Formula & Case & Method & Remark & log10 of the uptake selectivity for Pt(111) over SiO$_{2}$ (ratio of rates) at 150 °C & log10 of the uptake selectivity for Pt(111) over SiO$_{2}$ (ratio of rates) at 250 °C & log10 of the uptake selectivity for Pt(111) over SiO$_{2}$ (ratio of rates) at 350 °C \\
\hline
bare Pt(111) versus amorphous SiO2 with 4.1 OH per nm² & initial uptake of HfCl4 after the inhibitor bis(dimethylamino)dimethylsilane (100 Pa; a layer with a one-molecule gap in each cell wherever it stays), precursor at 10 Pa & transition-state theory on r2SCAN+rVV10 (no better than guessing on published processes) & this method missed its lab check on sticking probabilities; first steps on ideal surfaces, not a film's selectivity; one patch of a glass that a learned potential made; the slab has a lower form; this approach missed its lab check on selectivity; uptake on Pt(111) may be too high; uptake on SiO2 may be too high & 0.1 & 0.5 & 1.1 \\